DFT results

We ran r2SCAN meta-GGA on BaGa<sub>2</sub>Sn<sub>3</sub> (P6/mmm) and found that its formation energy is -0.2 eV/atom.

When the 119Sn Mössbauer spectrum of Ba4Au3Sn (Pmm2) is calculated with r2SCAN meta-GGA, the isomer shift against CaSnO3 or SnO2 (Sn) is 2.06 mm/s, the quadrupole splitting (Sn) is 1.19 mm/s, the field gradient Vzz (Sn) is -14.4 ×10²¹ V/m² and the field gradient's asymmetry (Sn) is 0.07.

We ran r²SCAN+rVV10 on C<sub>22</sub>H<sub>12</sub>Br<sub>4</sub>FeO<sub>2</sub>S<sub>16</sub> (P1) and found that its magnetic moment is 0.1 μB/atom.

When MnS<sub>6</sub>ScY<sub>2</sub> (P2<sub>1</sub>/c) is calculated with r2SCAN meta-GGA, the hole mass (along b) is 2.7 m_e, the hole mass (at 8° from a) is 4.7 m_e and the hole mass (at 8° from the normal to the ab plane) is 8.8 m_e.

When Nb5Mo5Si6 (Cm) is calculated with r2SCAN meta-GGA, the mean Bader basin volume (Nb) is 14.0 Å³, the mean Bader basin volume (Mo) is 15.6 Å³ and the mean Bader basin volume (Si) is 15.5 Å³.

We ran r2SCAN meta-GGA on La2C2Te (C2/c) and found that its states at the Fermi level is 0.17 per eV per atom.

We ran r2SCAN meta-GGA on Ag<sub>14</sub>GeZn (Amm2) and found that its theoretical band gap is 0.0 eV.

We ran HSE06 hybrid DFT on Cd<sub>3</sub>O<sub>6</sub>S (P-1) and found that its theoretical band gap is 3.2 eV.